Simulation summary

## Hf2MnIr in Fm-3m, (211) slab, spin polarisation off
r²SCAN results
work function Φ: 3.6 eV

## Er2GaSe in Cmcm, (010) slab
r2SCAN+rVV10 results
work function Φ: 3.2 eV

## InGaBi2 in I-42d, (110) slab
r2SCAN+rVV10 results
work function Φ: 4.2 eV

## ditungsten boride in I4/mcm, (312) slab
r²SCAN results
work function Φ: 4.6 eV

## Mg2Pd2Ga in Immm, (001) slab
r²SCAN results
work function Φ: 3.3 eV

## LaIr2Ge2 in P4/nmm, (103) slab
r²SCAN results
work function Φ: 4.1 eV

## Th2CI3 in C2/m, (40-3) slab
r²SCAN results
work function Φ: 3.6 eV

## La3ZrPd12 in P4/mmm, (112) slab
r²SCAN results
work function Φ: 3.5 eV